TiCu2 (Cmcm, no. 63) (+0.75% uniaxial strain parallel to [001]) was studied in SevenNet-0 (machine-learned potential), where its volume equals 13.4 Å^3/atom. C7H6N4S (P-1, no. 2) (under 1 GPa pressure) was studied in DD-RSH-CAM, where its theoretical minimum direct band gap equals 4.164 eV. Ba2SnTeS6 (Pmn2_1, no. 31) was studied in AM05 (remark: doubtful), where its average electron effective mass equals 0.64 mₑ. Within r2SCAN, PbGeSi3 (C2/m) is found to have an E_form of 0.18 eV/atom. TiNbNi2Al4 (Pmm2, no. 25) was studied in PBEsol, where its lowest zone-center optical phonon frequency (negative if imaginary) equals 79.76 1/cm. Within PBEsol, Fe5BGe2 (I4/mcm, no. 140) (biaxial ε∥ = +3%, (100) plane) is found to have a total magnetic moment per atom of 1.20 μB/atom. Within PET-MAD-S 1.6+D3(BJ) (machine-learned potential), PbZrO3 (P2_1/m, no. 11) is found to have a Voigt–Reuss–Hill shear modulus of 50.53 GPa, a Hill Young's modulus EH of 130.5 GPa, a Poisson's ratio (Hill) of 0.291, a longitudinal acoustic velocity (polycrystalline average) of 4.523 km/s, a shear sound speed (polycrystalline) of 2.455 km/s and an elastic-constant Debye temperature TD of 340.6 K. LuClAt2 (R3m, no. 160) was studied in r²SCAN+rVV10, where its hole effective mass mh* harmonically averaged over directions equals 0.470 mₑ.